formula	case	theory	remark	result
amorphous phase of In-Ga-Zn-O with 3:2:1 cation stoichiometry	O atom (bonded to 2 In and 1 Ga; 3.34 Å from the defect) at interstitial H (charge -1; as H on metal; nearest metals Zn at 1.7 Å, In at 2.0 Å, Ga at 3.0 Å, In at 3.3 Å and Zn at 3.4 Å)	HSE06 on r²SCAN geometries	such values missed their lab check; a learned potential made the glass; usually not the lowest form at this charge; includes a lasting rearrangement of the glass	quadrupole coupling C_Q of ¹⁷O 6.35 MHz
hydrogen-occupied oxygen vacancy (one H) in a-In-Ga-Sn-O, metal atomic ratio In:Ga:Sn = 4:1:1	EF − E_CBM = 0, vs. ½O2 and ½H2	r2SCAN meta-GGA	a learned potential made the glass; not checked against measurements; some of its traps are shallow in r2SCAN, and may ionise in a larger cell; at some sites another trap is over 1 eV lower	standard deviation over sites of the formation energy (charge -1) 0.59 eV
reactant complex of the gas-phase oxygen transfer TaHCp2 + N2O → TaH(O)Cp2 + N2	triplet spin state	ωB97X-D3(BJ)	-	N-O distance (bond that the reaction breaks) 1.24 Å; N-O Mayer bond order (bond that the reaction breaks) 1.55; Ta-O distance (bond that the reaction forms) 3.80 Å; Ta-O Mayer bond order (bond that the reaction forms) 0.07
Ru(C6H6)(chd)* → Ru(cyclo[CCHCHCHCHCH])(chd)* + H* on Ru(0001), CN precoverage 2.5 nm⁻²	1.59 nm² cell, chd: 1,3-cyclohexadiene	harmonic transition-state theory on rev-vdW-DF2	this method missed its lab check on clean surfaces' barriers; an adsorbate's ring lies on the surface, and has nearly left its metal	log10 of the backward rate constant in s⁻¹ (300 °C, per site at unit coverages) -17.1